1. a-In–Ga–Zn–O with cation ratio In:Ga:Zn = 2:3:1, O atom (neighbours Ga at 1.83 Å (which has 5 O), Ga at 1.96 Å (5 O), In at 2.26 Å (5 O)), quench 1, defect-free, rearranged to lower energy, 1 eV broadening, energies calibrated to expt. ZnO peak: LAK with a full core hole on r2SCAN geometries (remark: not checked against measurements; a learned potential made the glass) σ_peak (O K-edge absorption, 1st of 2 peaks) 0.97 Mb, maximum cross-section σ_max of O K-edge absorption peak 2 of 2 1.21 Mb
2. non-crystalline In-Ga oxide of metal composition In:Ga = 1:2, O atom (bonded to 2 In and 2 Ga; 2.64 Å from the defect) at an O vacancy holding one H (charge +1; as H on metal; the missing O was bonded to 3 Ga; nearest metals Ga at 1.9 Å, Ga at 2.3 Å, Ga at 2.7 Å, Ga at 2.9 Å and Ga at 2.9 Å): DFT-r2SCAN (remark: not checked against measurements; a learned potential made the glass; without the cell's charged background, about 0.2 eV higher per unit of positive charge; with the core hole its sign may differ) O 1s binding energy shift in the initial-state approximation, relative to the O mean in the pristine film -0.04 eV, initial-state O 1s core-level shift (CLS) from the same atom's binding energy in the pristine structure -0.08 eV
3. non-crystalline InGaZnO4 formed by cooling at 3 kelvin per picosecond, H atom (neighbours Ga at 1.68 Å (which has 2 O), In at 1.94 Å (5 O); nearest O at 2.69 and 2.74 Å) at an O vacancy holding one H (charge 0; as H on metal; the missing O was bonded to 2 In and 1 Ga; nearest metals Ga at 1.7 Å, In at 2.0 Å, In at 2.4 Å, Ga at 3.3 Å and Zn at 3.4 Å): HSE06 on r2SCAN geometries (remark: not checked against measurements; a learned potential made the glass; it may ionize in a larger cell; this form is never the stable one in HSE06) Fermi contact term of the ¹H hyperfine interaction 42.9 MHz, principal ¹H hyperfine coupling constant of least magnitude 36.3 MHz, principal value of A(¹H) with the second-largest magnitude 37.3 MHz, principal value of A(¹H) with the largest magnitude 55.0 MHz
4. Ca/W co-doped tetragonal Hf0.5Zr0.5O2 (P42/nmc) with 3.12% Ca and 3.12% W on the cation sites, relaxed lattice parameters and positions (zero stress), one Hf15Zr15CaWO64 SQS, no configurational averaging: r2SCAN+rVV10 effective coordination number of tungsten 4.2, mean bond length around W 1.830 angstrom, effective coordination number of oxygen 3.2, mean bond length around O 2.128 angstrom
5. 2D MoS2 monolayer with one top S in 16 removed, etch step COF2(g) → COF (near the surface, with no covalent bond to it) + F (on 3 Mo) (COF2 breaking its C-F bond), 1.40 nm² supercell: r2SCAN+rVV10 scissile F–C bond length in the transition structure 1.81 angstrom, lower limit of the transition-state imaginary vibrational frequency 404 1/cm
6. baddeleyite (zirconia), vacancy–lanthanum defect pair (V_O–La_Zr), charge 0, spin 1/2, on the O site with 3 Zr at a mean 2.09 Å, about C1 symmetry, nucleus: La with 7 O at 2.24 to 3.13 Å, part of the defect, 3.38 Å from the atom with the most spin: DD-PBE0 on HSE06 geometries site spin magnetisation (Voronoi-cell integration) 0.189 electrons
7. hexagonal boron nitride, oxygen–oxygen defect pair (O_N–O_N), at the measured lattice, charge 0, C1 symmetry, atom: the defect's O with the longer distance to its nearest B, with 2 B as neighbours: DFT-r2SCAN Einstein frequency along the stiffest axis (all other atoms fixed) 950 1/cm, Einstein wavenumber along the intermediate principal axis (all other atoms fixed) 691 1/cm, lowest principal Einstein frequency of the atom with the rest of the lattice held fixed 327 1/cm
8. V_O with added N near the a-HfO2/a-In2O3 interface, a-HfO2 side of interface 1, d = 2.0 Å: DFT-r2SCAN (remark: one site in one model; a lower state of another sort isn't counted; a lower structure may be missing; includes a wider rearrangement of the stack; not checked against measurements) energy required to remove the N atom to a free neutral atom at fixed defect charge +2 2.78 eV